DFT results

r2SCAN run on Zr4Cu3Au (Pmm2, orthorhombic) finished: net spin moment = 0.02 μ_B/atom
r²SCAN+U+rVV10 run on Ca3Cu2O4Br2 (I4/mmm, tetragonal) finished: net spin moment = 0.00 μ_B/atom
r2SCAN run on CaMn4Se8 (R-3m, rhombohedral) finished: net spin moment = 1.08 μ_B/atom
r²SCAN+U+rVV10 run on MnBr4 (C2/c, monoclinic) finished: net spin moment = 0.60 μ_B/atom
r²SCAN+U run on Mn3OF8 (P-1, triclinic) finished: net spin moment = 0.92 μ_B/atom
r2SCAN run on Ag3BiF8 (P2, monoclinic) finished: net spin moment = 0.17 μ_B/atom
r²SCAN+U run on Fe2Ti3W(PO4)6 (P1, triclinic) finished: net spin moment = 0.11 μ_B/atom
r2SCAN run on MoRh2Pt6 (P42/mnm, tetragonal) finished: net spin moment = 0.00 μ_B/atom
r2SCAN run on LaFeGeH (P4/nmm, tetragonal) finished: net spin moment = 0.00 μ_B/atom
r2SCAN run on KBa2TeO6 (P21/c, monoclinic) finished: net spin moment = 0.10 μ_B/atom
r2SCAN run on BaCuO2 (P63/mmc) finished: net spin moment = 0.25 μ_B/atom
r2SCAN run on Li2YMnSe4 (P2/m) finished: net spin moment = 0.50 μ_B/atom
r²SCAN+rVV10 run on Sr2RhBiN (P4/mmm, tetragonal) finished: net spin moment = 0.00 μ_B/atom
r2SCAN run on K3InPu2O9 (P-3m1, trigonal) finished: net spin moment = 0.13 μ_B/atom
r²SCAN+U+rVV10 run on Na3Tl3FeBr8 (C2/m, monoclinic) finished: net spin moment = 0.00 μ_B/atom
r2SCAN run on LaCoP2 (P4/nmm) finished: net spin moment = 0.00 μ_B/atom
r2SCAN run on Cr2Rh9Cu (P4/mmm, tetragonal) finished: net spin moment = 0.00 μ_B/atom
r²SCAN+U run on Ba4Sn3VO12 (I4/mmm, tetragonal) finished: net spin moment = 0.05 μ_B/atom
r²SCAN+U run on Tl3BiNp2O9 (P-3m1, trigonal) finished: net spin moment = 0.00 μ_B/atom
r2SCAN run on La2FeRu3 (R-3m, rhombohedral) finished: net spin moment = 0.67 μ_B/atom
r2SCAN run on SrRhOsO6 (P312) finished: net spin moment = 0.00 μ_B/atom
r²SCAN+U run on CsAcW2O7 (P4/mmm) finished: net spin moment = 0.00 μ_B/atom
r2SCAN run on C14 TaCo2 (P63/mmc) finished: net spin moment = 1.06 μ_B/atom
r²SCAN+U+rVV10 run on RbPbCuCl5 (C2/c, monoclinic) finished: net spin moment = 0.00 μ_B/atom